At the r²SCAN+rVV10 level, the reaction Cl* + SiH3Cl → H* + SiH2Cl2 on Si(100)-(2×1), with one Cl on each dimer atom (1.18 nm² cell) (remark: this method missed its lab check on barriers) shows an E_TS − E_IS, with the adsorbed state as initial state (IS) of 1.52 eV and an E_TS relative to the separated reactants of 1.32 eV.

At the ωB97M-V//r²SCAN+rVV10 level, the etch step (*CH2)2(*O)SiF + H(g) → (*CH2)(*O)SiHF + *CH2• (H• breaking the Si-C back bond, from the Si side; CH2 in place of two of the site's O neighbours) on OH-covered SiO2 (101) surface (α-cristobalite model) with 4.9 (Si-O)3Si-OH groups per nm² (1.63 nm² surface cell) (remark: r2SCAN+rVV10 missed its lab check on barriers; semilocal DFT tends to lower or remove radicals' barriers) shows a forward activation barrier starting from the adsorbed reactant of 0.81 eV, a transition state energy with respect to the separated reactants of 0.86 eV, a transition-state energy relative to the final state, E_TS − E_FS of 0.64 eV and an effective activation energy E_a,eff (largest uphill climb from any state to a later one) of 0.86 eV.